Q: What does r²SCAN+D3(BJ) give for CH3F in P21/c (at 2 GPa) (remark: doubtful: the cells may differ in a second way, such as a distortion that only some of them made, so their differences needn't come from the stated change)?
A: The electron effective mass is 1.00 m0.

Task: estimate the DFT-r2SCAN result for Pt2FePd in Imm2 (remark: doubtful: it includes the strain energy of another functional's geometry).
Answer: formation energy -0.11 eV/atom

Q: What does DFT-HSE06 give for Ba3C in Cmme?
A: The electronic DOS in a window of about ±0.2 eV centered on the Fermi energy is 1.186 states/eV per atom.

Task: estimate the rVV10 result for C2H4N2NiO4 in P21/c (remark: not the ground state).
Answer: B_0 23 GPa